Calculated properties

tetragonal WNb₃ [P4/mmm], +0.8% biaxial strain in the (100) plane by DFT (PBEsol) → lowest optical-branch frequency at the BZ center (negative for an imaginary mode) 147.5 1/cm